crystal, case, theory, result
α-quartz SiO2(0001) with 9.7 F per nm², "etch step (*O)SiF3 + H(g) → *O• + SiHF3(g) (H• breaking the last Si-O back bond, from the Si side; once the site has reacted with 1 HF), 1.44 nm² cell", r2SCAN+rVV10, Si-H distance at the transition state (a bond that the reaction forms) 1.51 Å; Si-O distance at the transition state (a bond that the reaction breaks) 1.86 Å; lower bound on the transition state's imaginary frequency 452 cm-1
"chlorinated monoclinic HfO2(-111), with 2.3 terminal Cl and 6.9 bridging Cl per nm²", "C atom (bonded to H and 2 O) of intact adsorbed HCOOH, coverage 0.76 per nm²", r2SCAN on r2SCAN+rVV10 geometries, Bader charge of C (ground state) 1.68 e